hcp Ru (10-11)[1-210] symmetric tilt grain boundary containing W, Ru-site substitution at the loosest site, GB area per solute 0.66 nm² | DFT-r2SCAN (remark: this method missed its lab check) | segregation energy relative to a substitutional site in bulk Ru (negative = favorable segregation): -0.21 eV